First-principles data

1. Ru(CO) adsorbed on Ru(0001) precovered with 3.9 N per nm², 1.02 nm² cell: r²SCAN+rVV10//rev-vdW-DF2 (remark: the same calculation in rev-vdW-DF2 missed its lab check on clean surfaces; the search may have missed a lower arrangement of the layer) formation energy taking Ru(s), CH<sub>4</sub>(g), H<sub>2</sub>O(g) and H<sub>2</sub>(g) as the reference states 2.92 eV, change in adsorbate binding energy from the clean surface (positive = weakened, negative = strengthened) 0.48 eV